Simulation summary

Ge$_7$C (space group P-43m, cubic), neutral Cu interstitial defect, 32-atom simulation cell, Ge-rich chemical potentials; SevenNet-l3i5 (machine-learned potential); defect formation enthalpy ΔH$_f$ 0.38 eV
Ti$_6$BSi$_2$ (space group P-62m, hexagonal), neutral Ti vacancy defect (11-fold site), 27-atom supercell, elemental reference states; LAK (remark: doubtful: it includes the strain energy of another functional's geometry); defect formation enthalpy ΔH$_f$ 3.93 eV
Cd2Zn3S5 (space group Cm), neutral Zn vacancy (site 2 of 3), 30-atom cell, from the pure elements; DFT-PBE; defect formation enthalpy ΔH$_f$ 4.11 eV
MgZnO2 (space group Cm), neutral O vacancy (next to 1 Mg and 3 Zn), under -2% of biaxial strain in the (10-10) plane, 32-atom cell, from the pure elements; SevenNet-0 (machine-learned potential); defect formation enthalpy ΔH$_f$ 4.85 eV
BiSb3Se3Te3, neutral Se vacancy (next to 1 Bi and 5 Sb) in a sheet, 20-atom cell, from the pure elements; DFT-PBE; defect formation enthalpy ΔH$_f$ 1.73 eV
Ir$_2$PtCuAl$_4$ (space group Pm, monoclinic), neutral Cu vacancy defect, 32-atom supercell, elemental reference states; PET-OMat-S (machine-learned potential); defect formation enthalpy ΔH$_f$ 0.75 eV
delta-MoN (space group P63mc), neutral N interstitial, 32-atom cell, Mo-rich; DFT-PBEsol; defect formation enthalpy ΔH$_f$ 8.20 eV
In$_2$PAs (space group Pm, monoclinic), neutral As-on-In antisite defect (site 6 of 6), 24-atom supercell, elemental reference states; MS2 (remark: doubtful: it includes the strain energy of another functional's geometry); defect formation enthalpy ΔH$_f$ 1.74 eV
Nb$_4$AsP$_3$ (space group C2, monoclinic), neutral As vacancy defect, 32-atom supercell, elemental reference states; r2SCAN+D3(BJ) (remark: doubtful: it includes the strain energy of another functional's geometry); defect formation enthalpy ΔH$_f$ 4.28 eV
In$_3$Al$_3$As$_2$Sb$_4$ (space group P3m1, trigonal), neutral As-on-Sb antisite defect (site 2 of 4), 48-atom supercell, elemental reference states; LAK (remark: doubtful: it includes the strain energy of another functional's geometry); defect formation enthalpy ΔH$_f$ -0.62 eV
InGa3Te4 (space group P3m1), neutral In-on-Ga antisite (site 2 of 3), 32-atom cell, from the pure elements; PBE+D3(BJ); defect formation enthalpy ΔH$_f$ 0.14 eV
Zr5CN4 (space group R-3m), neutral Zr vacancy (site 3 of 3), 30-atom cell, from the pure elements; DFT-PBEsol; defect formation enthalpy ΔH$_f$ 5.92 eV
GaAlBi2 (space group P3m1), neutral Al interstitial, 36-atom cell, from the pure elements; DFT-PBEsol; defect formation enthalpy ΔH$_f$ 1.13 eV
CuAu-ordered InGaP2 (space group P-4m2), neutral P-on-In antisite, 32-atom cell, from the pure elements; DFT-PBEsol; defect formation enthalpy ΔH$_f$ 2.19 eV
WTe2, neutral Te-on-W antisite in a sheet, 36-atom cell, W-rich; DFT-PBE (remark: doubtful: it includes the strain energy of another functional's geometry); defect formation enthalpy ΔH$_f$ 3.64 eV
Ga$_2$Al$_2$PAs$_3$ (space group P3m1, trigonal), neutral As-on-Al antisite defect (next to 1 As and 3 P), 32-atom supercell, elemental reference states; MACE-MPA-0 (machine-learned potential); defect formation enthalpy ΔH$_f$ 2.08 eV
zirconium tetrachloride (ZrCl$_4$) (space group P2/c, monoclinic), neutral Cl vacancy defect (2-fold site), 30-atom simulation cell, Zr-rich chemical potentials; MACE-MPA-0+D3(BJ) (machine-learned potential); defect formation enthalpy ΔH$_f$ 0.72 eV
HfZrGe2O8 (space group I-4), neutral Ge vacancy (site 2 of 2), 24-atom cell, from the pure elements; SevenNet-0 (machine-learned potential); defect formation enthalpy ΔH$_f$ 10.89 eV
FeSi-type ruthenium monosilicide (space group P2$_1$3, cubic), neutral Ru vacancy defect, 32-atom simulation cell, Si-rich chemical potentials; vdW-DF-C09 (remark: doubtful: it includes the strain energy of another functional's geometry); defect formation enthalpy ΔH$_f$ 0.27 eV
γ-germanium nitride, neutral N vacancy defect, 28-atom simulation cell, Ge-rich chemical potentials; DFT-PBEsol; defect formation enthalpy ΔH$_f$ 2.20 eV
Ga$_2$InP$_2$As (space group Cm, monoclinic), neutral Ga vacancy defect, 30-atom supercell, elemental reference states; PET-OMat-S (machine-learned potential); defect formation enthalpy ΔH$_f$ 3.63 eV
cobalt diarsenide (CoAs$_2$) (space group P-1, triclinic), neutral Co vacancy defect, 36-atom simulation cell, Co-rich chemical potentials; SevenNet-l3i5 (machine-learned potential); defect formation enthalpy ΔH$_f$ 1.85 eV
SnGeO$_4$ (space group I4$_1$md, tetragonal), neutral O vacancy defect (next to 1 Ge and 2 Sn), 36-atom supercell, elemental reference states; DFT-PBE; defect formation enthalpy ΔH$_f$ 3.71 eV
YSc2N3 (space group C2/m), neutral N vacancy (next to 5 Sc and 1 Y), 24-atom cell, from the pure elements; SevenNet-l3i5 (machine-learned potential); defect formation enthalpy ΔH$_f$ 3.38 eV